{"formula": "monoclinic TaLi₂NaO₄", "sg": "C2/m", "xc": "LDA", "remark": "doubtful: the cell and its end members may not have kept one structure", "enthalpy of mixing ΔH_mix from the C2/m end members Li₃TaO₄ and Na₃TaO₄ [meV/atom]": 30.86}